First-principles data

With DFT (PBEsol), we obtain for AgInTe2 in I-42d (at 2 GPa) a lowest zone-center optical phonon frequency (negative if imaginary) of 22.87 cm⁻¹.
With WC, we obtain for MnGaSi in I4/mmm (+1% biaxial strain in the (001) plane) a N(E) within ~0.2 eV of E_F of 0.575 states/eV per atom.
Calculations on Ni5Ge in P2/m with HSE06 hybrid DFT yield a spin polarization around the Fermi energy of -4.46 % and a maximum local spin moment of 0.796 μB.
Calculations on Ti4ZrN4 in I4/m (-1.5% biaxial strain in the (001) plane) with MACE-MPA-0 (machine-learned potential) yield an E_strained − E_unstrained of 8.056 meV per atom and a mean in-plane stress σ_∥ (positive = tensile) of -7.945 GPa.
With HSE06 hybrid DFT, we obtain for Ga2InAl2As5 in Cm (+2.4% isotropic strain within the (010) plane) a computed band gap E_g of 1.08 eV.
Calculations on Bi2In2Se5 in P-3m1 with SevenNet-0+D3(BJ) (machine-learned potential) yield a compression modulus of 48 GPa.
Calculations on TiZrSnSe6 in R3 with HSE06 hybrid DFT yield a computed band gap E_g of 0.54 eV.
Calculations on Ir2TiGa in Fm-3m with HSEsol yield a V/N of 14.0 Å^3/atom.
With DFT-LDA, we obtain for GaRe in P213 a ΔE_f of 0.15 eV atom⁻¹.
With TASK, we obtain for Ta2LiKO6 in Pmm2 (remark: doubtful) a direction-averaged hole mass m_h (harmonic mean) of 1.667 m_0.
Calculations on Co3La2Ge in R-3m (at the lattice parameters of La2Rh3Ge) with PET-OMat-S (machine-learned potential) yield a lowest zone-center optical phonon frequency (negative if imaginary) of -47.17 cm⁻¹.
With r2SCAN meta-GGA, we obtain for ScGa4N5 in I4/m a ΔE_f of -0.56 eV atom⁻¹.